| Formula | Space group | Case | Method | Remark | Result |
|---|---|---|---|---|---|
| the reaction AlClI2* → AlI2* + Cl* on Al-terminated γ-TiAl(110) | - | - | rev-vdW-DF2 | this method missed its lab check | activation barrier relative to the adsorbed reactant 0.16 eV; transition-state energy relative to the gas-phase reactant -2.07 eV |
| amorphous In-Ga-Zn-O (In:Ga:Zn = 1:3:6) | - | Ga atom (neighbours O at 1.85, 1.91 and 1.91 Å; H at 1.60 Å; nearest metal Zn at 2.84 Å; 1.6 Å from the defect) at an O vacancy holding one H (charge +1; as H on metal; the missing O was bonded to 1 Ga and 3 Zn; nearest metals Ga at 1.7 Å, Zn at 2.1 Å, Zn at 2.4 Å, Zn at 2.8 Å and Zn at 3.3 Å) | HSE06 ΔSCF on r2SCAN geometries | not checked against measurements; a learned potential made the glass; without the cell's charged background, about 0.2 eV higher per unit of positive charge | Ga 2p core-level binding energy shift relative to the Ga average in the defect-free film 0.44 eV |
| amorphous In-Zn oxide (In:Zn = 2:1) | - | In atom (with a share of the trapped electrons; neighbours O at 2.12, 2.24, 2.31 and 2.32 Å; nearest metal In at 3.04 Å; 1.41 Å from the defect) at an O vacancy (charge 0; the missing O was bonded to 3 In; nearest metals In at 1.4 Å, In at 2.1 Å, In at 2.4 Å, In at 3.3 Å and In at 3.3 Å) | LAK on r2SCAN geometries | such values missed their lab check, which had only other elements; a learned potential made the glass | ¹¹⁵In NQCC (C_Q) -230 MHz; η (EFG) 0.46 |
| borophosphosilicate glass with a 3:2:14 molar ratio of boron to phosphorus to silicon (model composition Si28B6P4O75) | - | reaction P=O + NH3 → P(NH2)-OH of one molecule with one P=O bond, at one 1.46 Å bond picked for a low product, with the attacked P bonded to 4 O, and the double bond's O to 1 P | rev-vdW-DF2 on r2SCAN+rVV10 geometries | barely checked against measurements; the glass is a bond-switching model; other bonds change too; probably about 0.2 eV too low, to judge by coupled cluster on molecules; includes the molecule's move from another atom, where it may react more easily | activation energy relative to the molecule's lowest-energy state next to the bond 3.37 eV |
| bare amorphous InGaZnO4 | - | S atom (bonded to H and C, and to Ga of the surface) of intact adsorbed EtSH, coverage 0.86 per nm² | HSE06 ΔSCF on r2SCAN+rVV10 geometries | its lab check passed, but had no case like this; one small patch, and a learned potential made the glass; at best metastable, as a reacted form is lower | S 2p3/2 XPS peak position on a binding-energy scale zeroed at the adsorbate-free surface's vacuum level and calibrated with one measured line 169.58 eV |
| amorphous In-Ga-Zn-O (In:Ga:Zn = 5:1:6) | - | hydroxyl's O at interstitial H (charge +1) | r2SCAN with a full core hole | such values missed their lab check; a learned potential made the glass; some sites include a lasting rearrangement of the glass | E_centroid (O K-edge XAS, 528–548 eV, 1 eV broadening, calibrated to expt. ZnO peak, avg. of 16 sites) 539.23 eV; minimum over 16 sites of the intensity-weighted mean energy of the O K-edge absorption in the 528–548 eV range, with 1 eV broadening and calibration to the measured ZnO peak 538.77 eV; centre of gravity of the oxygen K-edge X-ray absorption from 528 to 548 eV, with 1 eV broadening and the energy scale set by the measured ZnO peak, largest of 16 site values 539.49 eV; 1-sigma spread of the intensity-weighted mean energy of the O K-edge absorption over 16 sites 0.21 eV; E_centroid (O K-edge XAS, 528–548 eV, 1 eV broadening, calibrated to expt. ZnO peak, avg. of the 8 sites bonded to 2 In + 1 Zn) 539.16 eV; E_centroid (O K-edge XAS, 528–548 eV, 1 eV broadening, calibrated to expt. ZnO peak, avg. of the 5 sites bonded to 1 In + 2 Zn) 539.33 eV |
| the reaction N2H4* → 2 NH2* on Mo(110) precovered with 1.7 (CH3)3CN per nm² | - | 1.75 nm² cell | r2SCAN+rVV10//rev-vdW-DF2 | not checked against measurements | ΔE_r (each adsorbed species calculated separately) -2.92 eV |
| diamond cubic Si | Fd-3m | point defect Gd_Si, q = +1, Gd relaxed off-site, no electron–phonon scattering, defect density 1e20 cm⁻³ | r2SCAN + T-matrix and Boltzmann transport | this method missed its lab check on dopants that give free carriers | lattice thermal conductivity κ_L at 200 K 57.7 W/m-K; lattice thermal conductivity κ_L at 400 K 37.5 W/m-K; lattice thermal conductivity κ_L at 600 K 29.1 W/m-K |
| H_i defect in amorphous In-Ga-Zn oxide, cation ratio In:Ga:Zn = 4:2:3 | - | avg. over sites | HISS | a learned potential made the glass; leaves out levels buried in the valence band, so may be too shallow | E_KS(H, occupied) − E_C at charge state -1 -2.60 eV |
| clean (100)-oriented TiN surface | - | Cl atom (bonded to Ta) of intact adsorbed TaCl5, θ = 0.86 nm⁻² | r2SCAN+rVV10 | - | d(Cl–Ta) 2.38 Å; z coordinate relative to the highest non-hydrogen atom of the slab without adsorbate 4.6 Å |
| beta-Si3N4 | P63/m | Au on Si's site, in the growth that favours it most, with chemical potentials relative to the elements of 0 eV for Au and -1.6 eV for Si | r2SCAN with HSE06 band edges | not converged with the cell's size; an unsure finite-size correction; not checked against measurements | formation energy at the VBM for charge state -3 16.66 eV |
| otherwise clean pseudomorphic Si0.25Ge0.75(001)-2×1 on Si (−3.0% in-plane strain) | - | reaction H* + H* → H2(g) (recombinative desorption) at the two atoms of one dimer (Si-H and Si-H), surface supercell of 2.36 nm² | transition-state theory on RPBE//r2SCAN+rVV10 | r2SCAN+rVV10 missed its lab check on barriers; one random arrangement of the alloy | log₁₀ of the first-order rate constant for barrier crossing at 300 °C, in s⁻¹ -5.8; log₁₀ of the first-order rate constant for barrier crossing at 400 °C, in s⁻¹ -2.9; log₁₀ of the first-order rate constant for barrier crossing at 500 °C, in s⁻¹ -0.8 |
| an O vacancy near the interface of amorphous Al2O3 on amorphous InGa3Zn2O8 | - | 5.0 Å into the amorphous InGa3Zn2O8 from interface 1, at a site bonded to 2 Ga + 2 Zn | hybrid DFT (HSE06) | one site in one model; the glass itself may hold the carrier; includes a wider rearrangement of the stack; not converged with the cell's size; a lower structure may be missing; this method missed its lab check | ε(+2/0) − E_VBM, a-InGa3Zn2O8 2.54 eV; separation between the amorphous InGa3Zn2O8 conduction-band edge and the +2/0 trap level, E_C − E_t 0.32 eV; ε(+2/0) − E_VBM, a-Al2O3 2.31 eV; separation between the amorphous Al2O3 conduction-band edge and the +2/0 trap level, E_C − E_t 3.13 eV |
| TiSi | Pnma | unsupported (001) film with a thickness of 0.75 nm, made, 12 atomic layers, both surfaces Si/Ti-terminated and cleaved 1.13 Å above the next Si/Ti layer | DFT (r2SCAN) | this method missed its lab check on elements' work functions | work function 3.89 eV |
| hydrolytic Si–N scission by the acid H3O⁺(aq) in a Si(NH2)2(OH)-NHSiH3 cluster representing silicon nitride | - | explicit solvation by 3 further H2O, 1 mol dm⁻³ etchant, by an associative mechanism | r2SCAN-D4/SMD//B3LYP-D4 | this method missed its lab check; probably overstates the barrier, as another protonated group would leave first; ωB97M-V's Si-N barriers are far below those from measured etch rates | effective activation Gibbs energy at 25 °C (maximum rise above the lowest preceding minimum, reactants included) 49.7 kJ mol⁻¹; log10 of the Eyring rate constant per bond (s⁻¹) at 25 °C and 1 M etchant 4.1 |
| reaction Co(iPr-amd)* → Co* + iPr-amd* on Al/Co-terminated CoAl(110) | - | iPr-amd: N,N'-diisopropylacetamidinate | r2SCAN+rVV10//rev-vdW-DF2 | the same calculation in rev-vdW-DF2 missed its lab check; the energy of spin polarization is rev-vdW-DF2's; the program warned about an electronic state; the slab's lower magnetic state isn't used | activation barrier relative to the adsorbed reactant 0.70 eV |
| bond scission of adsorbed Ti(CH3)2 that gives Ti(CH3)* and CH3* on Si-terminated C54-type TiSi2(111) | - | - | r2SCAN+rVV10//rev-vdW-DF2 | the same calculation in rev-vdW-DF2 missed its lab check; the saddle is mainly another motion than the bond's breaking | activation barrier relative to the adsorbed reactant 0.55 eV |
| amorphous SiO2 with 4.1 OH/nm² | - | reaction OH* + Hthd → thd* + H2O (Hthd = 2,2,6,6-tetramethyl-3,5-heptanedione (enol)), supercell area of 1.45 nm² | optB88-vdW//r2SCAN+rVV10 | not checked against measurements; one patch of a glass that a learned potential made; the slab has a lower form | reaction energy to the adsorbed products, relative to the separated reactants -0.89 eV; ΔE, separated reactants → separated products -0.48 eV; product desorption energy 0.41 eV |
| NiAl(110) + 13.0 Cl/nm² (adsorbed on the bare surface) | - | cell area 0.92 nm² | r2SCAN+rVV10 | a rebuilt layer, which a real surface needn't reach | initial-state mean Bader charge of the surface aluminum atoms that go on to bond 1 added Cl 1.51 e; post-modification mean Bader charge of surface Al bound to 1 added Cl 1.89 e; mean d(Al–Ni) of intact back bonds, pre-modification, surface Al receiving 1 added Cl 2.509 Å; mean bond distance from surface Al carrying 1 added Cl to its back-bonded Ni neighbours, intact bonds, after modification 2.488 Å |
| cleavage of the Ti–O bond by HCl in water for the TiF3-OTi(OH)3 cluster model of TiO2 | - | 1 M pre-complexed etchant, +3 explicit H2O, new metal-ligand bond forms first | PBE0-D3(BJ)/SMD//B3LYP-D4 | this method missed its lab check; the change with temperature is unreliable; the metal has fewer neighbors than in many solids, so may react far more easily than its film; the metal may hold too few waters; ωB97M-V's barriers on metals are below measured ones; forms with a further bridge, which can be much lower, were left out | log10(k_Eyring/s⁻¹) per bond at 80 °C with 1 mol/L pre-associated etchant 4.9 |
| wurtzite ZnO | - | point defect N_i, M_tot = 0 μ_B at q = +3, M_tot = 1 μ_B at q = +2 | DFT (r2SCAN) | the same atoms are lower as another defect; one charge is never the lowest (negative U); one charge would lose its carrier to a band | mass-weighted lattice relaxation ΔQ between the +3 and +2 charge states 4.41 amu^½ Å; largest atomic displacement between the +3 and +2 charge states 0.24 Å |
| gaseous NiF(OH) | - | name: fluoro(hydroxo)nickel | ωB97M-V//ωB97X-D3(BJ) | not checked against measurements | vertical IP 11.22 eV; adiabatic ionization potential 11.07 eV; electron affinity (vertical) 1.66 eV; electron affinity (adiabatic) 1.88 eV; anion vertical electron detachment energy (VEDE) 2.09 eV |
| the reaction CH3NCH2* → CH3NCH* + H* on W(110) | - | - | rev-vdW-DF2 | - | breaking C-H bond distance at the TS 1.63 Å; modulus of the imaginary harmonic frequency of the transition structure on a rigid slab 830 cm-1; net atomic Bader charges summed over the adsorbate in the transition state -1.07 e; ZPE correction to the forward barrier -0.11 eV |
| F⁻-induced Si–N bond scission in Si(OH)3-NHSi(OH)3 (a cluster representing silicon nitride) in water | - | explicit solvation by 3 further H2O, 1 mol dm⁻³ etchant, by an associative mechanism | r2SCAN-D4/SMD//B3LYP-D4 | this method missed its lab check | ΔG_PC relative to isolated reactants (T = 25 °C) -33.3 kJ mol⁻¹ |